MoW₂Te₆, free-standing 2D crystal by MACE-MPA-0+D3(BJ) (machine-learned potential) (remark: doubtful: the cell and its end members may not have kept one structure) => ΔE_mix vs. isostructural 2D MoTe₂ and 2D WTe₂ 5.038 meV atom⁻¹
Mo2WTe6, sheet by LDA (remark: doubtful: the cell and its end members may not have kept one structure) => ΔE_mix vs. isostructural 2D MoTe₂ and 2D WTe₂ -0.944 meV atom⁻¹
MoWTe₄, free-standing 2D crystal by HSE06 (remark: doubtful: it includes the strain energy of another functional's geometry) => ΔE_mix vs. isostructural 2D MoTe₂ and 2D WTe₂ -1.420 meV atom⁻¹
MoW₃Te₈, free-standing 2D crystal by Stillinger-Weber (force field) (remark: doubtful: the cell and its end members may not have kept one structure) => ΔE_mix vs. isostructural 2D MoTe₂ and 2D WTe₂ 0.001 meV atom⁻¹